Simulation summary

With r²SCAN+rVV10, we obtain for interstitial Cl in Ba2Zn2P3 (space group C2/m) (remark: may include the filling of a band, with the framework broken) a binding energy of a single interstitial Cl atom of 1.74 eV.
Calculations on a chlorine interstitial defect (Cl_i) in Be3O4Zn (space group I-42m, #121) with r2SCAN yield a binding energy of a single interstitial Cl atom of -6.58 eV, a ΔV_rel(Cl_i) of 20.4 Å3 and a M_tot(host cell + one Cl atom) − M_tot(host cell) of 1 Bohr magnetons.
Calculations on a chlorine interstitial defect (Cl_i) in Ag3Al2Rb (space group Cmcm, #63) with r2SCAN yield a binding energy of a single interstitial Cl atom of 1.77 eV, a ΔV_rel(Cl_i) of 33.6 Å3 and a M_tot(host cell + one Cl atom) − M_tot(host cell) of 0.00 Bohr magnetons.
With r2SCAN, we obtain for a chlorine interstitial defect (Cl_i) in ordered NiGe0.125Si0.875 (space group P-1, #2) (remark: with the framework broken) a binding energy of a single interstitial Cl atom of -4.54 eV.
With r²SCAN+rVV10, we obtain for a chlorine interstitial defect (Cl_i) in Sn5Te7 (space group C2/m, #12) (remark: with the framework broken) a binding energy of a single interstitial Cl atom of 0.61 eV.
Calculations on a chlorine interstitial defect (Cl_i) in GeIn2N4Zn (space group I-42m, #121) with r2SCAN (remark: with the framework broken) yield a binding energy of a single interstitial Cl atom of -3.42 eV.
Calculations on a chlorine interstitial defect (Cl_i) in C2HfTa2 (space group Immm, #71) with r2SCAN yield a binding energy of a single interstitial Cl atom of -0.47 eV, a ΔV_rel(Cl_i) of 11.4 Å3 and a M_tot(host cell + one Cl atom) − M_tot(host cell) of 0.00 Bohr magnetons.
With r²SCAN+rVV10, we obtain for a chlorine interstitial defect (Cl_i) in AsBiHg (space group P3m1, #156) (remark: with the framework broken) a binding energy of a single interstitial Cl atom of 1.16 eV.
Calculations on a chlorine interstitial defect (Cl_i) in ordered ZnTe0.25Se0.75 (space group R3m, #160) with r²SCAN+rVV10 (remark: with the framework broken) yield a binding energy of a single interstitial Cl atom of -1.24 eV.